Ga₂LiNi [Fm-3m]
functional: r2SCAN
phonon-limited resistivity at 300 K along the best direction in r2SCAN: 7.17 μΩ cm
ratio of the highest to the lowest resistivity by direction in r2SCAN: 1
phonon-limited resistivity at 77 K by Ziman's formula in r2SCAN: 1.13 μΩ cm
rise of the phonon-limited resistivity with temperature at 300 K in r2SCAN: 0.37 % per K
Drude lifetime of the electrons at 300 K in r2SCAN: 13.0 fs
plasma energy in r2SCAN: 7.26 eV

inverse perovskite InNSc₃
functional: r2SCAN
phonon-limited resistivity at 300 K along the best direction in r2SCAN: 21.49 μΩ cm

Ag₂Mg₂Sr [I4/mmm]
functional: r2SCAN
phonon-limited resistivity at 300 K along the best direction in r2SCAN: 9.24 μΩ cm
ratio of the highest to the lowest resistivity by direction in r2SCAN: 1.28
phonon-limited resistivity at 77 K by Ziman's formula in r2SCAN: 1.85 μΩ cm
rise of the phonon-limited resistivity with temperature at 300 K in r2SCAN: 0.353 % per K
Drude lifetime of the electrons at 300 K in r2SCAN: 14.7 fs
plasma energy in r2SCAN: 5.79 eV

Al₄C₄CaTh [P-3m1]
functional: r2SCAN
phonon-limited resistivity at 300 K along the best direction in r2SCAN: 42.19 μΩ cm
ratio of the highest to the lowest resistivity by direction in r2SCAN: 45.08
phonon-limited resistivity at 77 K by Ziman's formula in r2SCAN: 8.79 μΩ cm
rise of the phonon-limited resistivity with temperature at 300 K: 0.393 % per K
Drude lifetime of the electrons at 300 K in r2SCAN: 14.3 fs
plasma energy in r2SCAN: 2.34 eV

H₃Li₂Pt₂ [Pmmm]
functional: r2SCAN
phonon-limited resistivity at 300 K along the best direction in r2SCAN: 2.14 μΩ cm
ratio of the highest to the lowest resistivity by direction in r2SCAN: 2.67
phonon-limited resistivity at 77 K by Ziman's formula in r2SCAN: 0.37 μΩ cm
rise of the phonon-limited resistivity with temperature at 300 K in r2SCAN: 0.519 % per K
Drude lifetime of the electrons at 300 K in r2SCAN: 21.4 fs
plasma energy in r2SCAN: 8.03 eV

antiperovskite AlLa₃N
functional: r2SCAN
phonon-limited resistivity at 300 K along the best direction in r2SCAN: 40.89 μΩ cm
ratio of the highest to the lowest resistivity by direction in r2SCAN: 1
phonon-limited resistivity at 77 K by Ziman's formula in r2SCAN: 7.16 μΩ cm
rise of the phonon-limited resistivity with temperature at 300 K in r2SCAN: 0.36 % per K
Drude lifetime of the electrons at 300 K in r2SCAN: 11.2 fs
plasma energy in r2SCAN: 3.27 eV

KP₂Rh₂ [I4/mmm]
functional: r2SCAN
phonon-limited resistivity at 300 K along the best direction in r2SCAN: 13.56 μΩ cm

MgPd₅Si [P4/mmm]
functional: r2SCAN
phonon-limited resistivity at 300 K along the best direction in r2SCAN: 6.56 μΩ cm